DFT results

* gas-phase dissociative electron attachment e⁻ + Zn(SMe)2 → Zn(SMe)⁻ + SMe: B2GP-PLYP-D3(BJ)//ωB97X-D3(BJ) (remark: not checked against measurements) thermodynamic threshold energy at 0 K 1.62 eV
* gas-phase dissociative attachment (e + RhF<sub>2</sub>(OH) → OH + RhF<sub>2</sub>⁻): PBE0-D3(BJ)//ωB97X-D3(BJ) (remark: not checked against measurements) thermodynamic threshold energy at 0 K -0.44 eV
* the gas-phase dissociative ionization e⁻ + FeO(OH) → Fe(OH) + O⁺ + 2 e⁻: r2SCAN-D4//ωB97X-D3(BJ) (remark: not checked against measurements; a ground state's spin is unsure) thermodynamic threshold energy at 0 K 18.68 eV
* gas-phase dissociative ionization e⁻ + SiPh(OMe)2 → Si(OMe)2⁺ + Ph + 2 e⁻: PBE0-D3(BJ)//ωB97X-D3(BJ) (remark: not checked against measurements) thermodynamic threshold energy at 0 K 10.66 eV
* gas-phase dissociative ionization e⁻ + CH3C≡CH → C2H⁺ + CH3 + 2 e⁻, parent molecule: propyne: r2SCAN-D4//ωB97X-D3(BJ) thermodynamic threshold energy at 0 K 16.53 eV
* the gas-phase dissociative electron attachment e⁻ + BrNO → NO⁻ + Br: ωB97M-V//ωB97X-D3(BJ) (remark: not checked against measurements) thermodynamic threshold energy at 0 K 0.87 eV
* the gas-phase dissociative electron attachment e⁻ + SiHCl3 → SiHCl2⁻ + Cl: ωB97M-V//ωB97X-D3(BJ) (remark: not checked against measurements) thermodynamic threshold energy at 0 K 2.36 eV
* Mn⁺ + CO + 2e⁻ product channel in the electron ionization of gas-phase Mn(CO): B2GP-PLYP-D3(BJ)//ωB97X-D3(BJ) (remark: not checked against measurements) thermodynamic threshold energy at 0 K 7.37 eV
* the gas-phase dissociative ionization e⁻ + HfF(NH2) → Hf(NH2) + F⁺ + 2 e⁻: B2GP-PLYP-D3(BJ)//ωB97X-D3(BJ) (remark: not checked against measurements; the spin-orbit correction may lower a closed shell slightly too much) thermodynamic threshold energy at 0 K 24.25 eV
* gas-phase dissociative electron attachment e⁻ + Si(CH2SiMe3)F3 → Si(CH2SiMe3)F2 + F⁻: ωB97M-V//ωB97X-D3(BJ) (remark: not checked against measurements) thermodynamic threshold energy at 0 K 3.73 eV
* the gas-phase dissociative ionization e⁻ + RhCp(C4H6) → Rh(C4H6)⁺ + Cp + 2 e⁻, ligand: butadiene: B2GP-PLYP-D3(BJ)//ωB97X-D3(BJ) (remark: not checked against measurements) thermodynamic threshold energy at 0 K 10.84 eV
* gas-phase dissociative electron attachment e⁻ + Hdmamp → CH3C(CH2)(CH3)OH + NMe2⁻, parent molecule: 1-dimethylamino-2-methyl-2-propanol: B2GP-PLYP-D3(BJ)//ωB97X-D3(BJ) (remark: not checked against measurements) thermodynamic threshold energy at 0 K 2.83 eV
* gas-phase dissociative electron attachment e⁻ + GeCl(NMe2) → GeCl⁻ + NMe2: ωB97M-V//ωB97X-D3(BJ) (remark: not checked against measurements) thermodynamic threshold energy at 0 K 2.05 eV
* ion-pair production in the gas phase (e + MoOBr<sub>4</sub> → MoBr<sub>4</sub>⁺ + O⁻ + e): PBE0-D3(BJ)//ωB97X-D3(BJ) (remark: not checked against measurements) thermodynamic threshold energy at 0 K 11.41 eV
* gas-phase dissociative electron attachment e⁻ + GeCl3(OMe) → GeCl2(OMe) + Cl⁻: PBE0-D3(BJ)//ωB97X-D3(BJ) (remark: not checked against measurements) thermodynamic threshold energy at 0 K 0.29 eV
* the gas-phase dissociative electron attachment e⁻ + MnCp(NH2) → MnCp⁻ + NH2: ωB97M-V//ωB97X-D3(BJ) (remark: not checked against measurements) thermodynamic threshold energy at 0 K 2.63 eV
* gas-phase dissociative attachment (e + InCl<sub>3</sub>(PH<sub>3</sub>) → PH<sub>3</sub> + InCl<sub>3</sub>⁻): ωB97M-V//ωB97X-D3(BJ) (remark: not checked against measurements) thermodynamic threshold energy at 0 K -1.75 eV
* the gas-phase ion-pair formation e⁻ + SiO2 → SiO⁺ + O⁻ + e⁻: CCSD(T)//ωB97X-D3(BJ) (remark: not checked against measurements) thermodynamic threshold energy at 0 K 14.51 eV
* the gas-phase ion-pair formation e⁻ + SnHBr → SnH⁺ + Br⁻ + e⁻: PBE0-D3(BJ)//ωB97X-D3(BJ) (remark: not checked against measurements) thermodynamic threshold energy at 0 K 7.43 eV
* gas-phase dissociative ionization e⁻ + Hdmap → (CH3)2NCH2C(CH3)OH + H⁺ + 2 e⁻, parent molecule: 1-dimethylamino-2-propanol: r2SCAN-D4//ωB97X-D3(BJ) thermodynamic threshold energy at 0 K 17.22 eV
* ion-pair production in the gas phase (e + Ni(C<sub>2</sub>H<sub>4</sub>)(CO)<sub>2</sub> → C<sub>2</sub>H<sub>4</sub>⁺ + Ni(CO)<sub>2</sub>⁻ + e): r2SCAN-D4//ωB97X-D3(BJ) (remark: not checked against measurements; the double hybrid and the other functionals disagree) thermodynamic threshold energy at 0 K 11.03 eV
* the gas-phase dissociative ionization e⁻ + N2 → N⁺ + N + 2 e⁻, parent molecule: nitrogen: B2GP-PLYP-D3(BJ)//ωB97X-D3(BJ) (remark: this method's mean absolute error is over its lab check's limit) thermodynamic threshold energy at 0 K 24.12 eV
* gas-phase electron–MoF<sub>4</sub>Cl<sub>2</sub> collision process yielding the MoF<sub>4</sub>Cl⁺ fragment ion, a neutral Cl atom and 2 free electrons: r2SCAN-D4//ωB97X-D3(BJ) (remark: not checked against measurements) thermodynamic threshold energy at 0 K 11.67 eV
* gas-phase dissociative electron attachment e⁻ + RuCp(SiH3)(CO) → RuCp(CO)⁻ + SiH3: ωB97M-V//ωB97X-D3(BJ) (remark: not checked against measurements) thermodynamic threshold energy at 0 K 2.38 eV